We ran MS0 on Al3As2In3P4 (space group P3m1) (+1% biaxial strain in the (0001) plane) and found that its theoretical E_gap is 1.4 eV.
When CoNi5Pt6 (space group Immm) is calculated with PET-OMat-S (machine-learned potential), the Hill-averaged shear modulus G_H is 88.18 GPa, the E_Hill is 231.5 GPa, the Poisson's ratio (Hill) is 0.312, the isotropic aggregate V_P is 4.524 km s⁻¹, the shear sound speed (polycrystalline) is 2.363 km s⁻¹ and the Debye temperature from elastic wave velocities is 331.8 K.